Calculated properties

We ran DFT (r2SCAN) on the $\mathrm{Ga_{Al}}$ defect (next to 4 Al, 2 Nb, 4 Ni and 4 Ru) in Al$_2$NiRu$_2$Nb [No. 38] (x_Ga = 25%) and found that its density of states N(E) averaged over approximately E$_F$ ± 0.4 eV is 0.533 states/eV per atom.
We ran r2SCAN+rVV10 on Zn substituting for Co (site 1 of 2) in C14 TaCo2 [P63/mmc] (1 in 24) and found that its density of states N(E) averaged over approximately E$_F$ ± 0.4 eV is 1.192 states/eV per atom, its spin polarisation near the Fermi level is -13.88 %, its net spin magnetic moment per cell is 36.91 μB and its maximum local spin moment is 1.677 μB.